Calculated properties

formula	case	functional	remark	¹⁷O QCC (C_Q) [MHz]
amorphous InGaZnO4	O atom (bonded to 2 In and 2 Zn at 1.96 to 2.42 Å), defect-free, quenched sample 3	LAK on r2SCAN geometries	such values missed their lab check; a learned potential made the glass	2.87